{"formula": "lithium nickel oxide", "sg": "C2/m", "xc": "r²SCANh", "magnetic moment [Bohr magnetons per atom]": 0.00}
{"formula": "Eu1 La1 O2 Se1", "sg": "I4mm", "xc": "the free ion's multiplets", "μ_eff (free f ion, 300 K) [Bohr magnetons]": 3.1}
{"formula": "Rb2PdS6", "sg": "P42/m", "case": "gap: HSE06, wavelength: 589, thickness: 500", "xc": "r²SCAN+rVV10 with independent particles and HSE06's gap, at 589 nm", "sub-direct-gap refractive index n(589 nm)": 2.60, "optical birefringence at λ = 589 nm (provided ħω is below the direct bandgap)": 0.017}
{"formula": "NiPtTe2", "sg": "R3m", "xc": "DFT-r2SCAN", "ρ [g/cc]": 9.59, "cohesive energy (E_coh) [eV/atom]": 3.96, "D(EF) [per eV per atom]": 0.48}
{"formula": "Ruddlesden–Popper K₂SrTa₂O₇", "xc": "DFT-r2SCAN", "ρ [g/cc]": 6.16, "decomposition energy ΔEd (compound minus competing phases) [meV/atom]": -63, "cohesive energy (E_coh) [eV/atom]": 6.28}
{"formula": "I4 Mn1 Sr1", "sg": "I4₁/a", "xc": "r²SCAN+U+rVV10", "ρ [g/cc]": 4.62, "decomposition energy ΔEd (compound minus competing phases) [meV/atom]": 46}
{"formula": "Ba2 Cu1 Na1 O3", "sg": "P4/mmm", "xc": "DFT-HSE06", "calculated minimum direct band gap [eV]": 3.63}
{"formula": "C2 Hg1 N2 Pt1", "sg": "Amm2", "xc": "r²SCAN+rVV10", "magnetic moment [Bohr magnetons per atom]": 0.00}